When Ca$_{2}$NiAuN (space group P4/mmm) is calculated with PBEsol (remark: without LO-TO splitting), the highest phonon wavenumber at q = 0 (without LO–TO splitting) is 785 cm^-1.
When Nb$_{2}$MoZn (space group P4/mmm) is calculated with r2SCAN (remark: without LO-TO splitting), the highest phonon wavenumber at q = 0 (without LO–TO splitting) is 254 cm^-1.